DFT results

- SrMgF4 (space group Cmc21): r2SCAN highest polar longitudinal frequency 575 cm-1
- Ag2In2Se3S (space group C2): r²SCAN and r²SCAN+rVV10 highest polar longitudinal frequency 330 cm-1
- Ca(H2PO2)2 (space group C2/c): r²SCAN and r²SCAN+rVV10 highest polar longitudinal frequency 2424 cm-1
- Ta4Ti2Ba7O21 (space group R-3m): r2SCAN highest polar longitudinal frequency 867 cm-1